First-principles data

An In atom (neighbours O at 2.04, 2.06, 2.07 and 2.12 Å; nearest metal Zn at 3.31 Å; 2.55 Å from the defect) at an O vacancy (charge +2; the missing O was bonded to 3 In and 1 Ga; nearest metals Ga at 2.1 Å, In at 2.4 Å, In at 2.4 Å, In at 2.6 Å and In at 3.1 Å) in amorphous InGaZnO4 of low density (5.53 g/cm³) was studied in r2SCAN ΔSCF (remark: not checked against measurements; a learned potential made the glass; without the cell's charged background, about 0.2 eV higher per unit of positive charge), where its In 3d core-level binding energy shift relative to the In average in the defect-free film equals 0.80 eV.
SiMe3(OEt) adsorbed on TiN(111), with a full layer of NH in the places of the next N (associative (non-dissociative) adsorption at 1.08 nm⁻²) was studied in r2SCAN+rVV10 (remark: not checked against measurements; an idealized termination), where its E_ads (negative for stable adsorption) equals -0.61 eV.
the aqueous cleavage of the In-N bond of In(OH)2(H2O)-NHIn(OH)2(H2O) (a cluster model of InN) by F⁻ (3 further explicit waters, etchant at 1 mol/L, a path on which the metal first binds the new group) was studied in PBE0-D3(BJ)/SMD//B3LYP-D4 (remark: this method missed its lab check; the metal has fewer neighbors than in many solids, so may react far more easily than its film; the metal may hold too few waters; ωB97M-V's barriers on metals are below measured ones; forms with a further bridge, which can be much lower, were left out), where its Δ‡G at 25 °C (greatest increase from the reactants or any preceding local minimum) equals 67.0 kJ mol⁻¹ and its common logarithm of the transition-state theory (TST) rate per bond per second in 1 molar etchant at 25 °C equals 1.0.
Cr on Hf's site in HfZrO4 in Pc (an ordered alloy, in its lowest form at each charge) was studied in DD-r2SCAN (remark: the supercell may bias an open shell's anisotropy; not checked against measurements), where its formation energy sensitivity to equibiaxial tensile strain in the (001) plane for the defect with charge 0, ∂E_form/∂ε equals 41 meV/% and its formation energy change per unit tensile strain under [100] uniaxial stress, defect charge 0 equals -26 meV/%.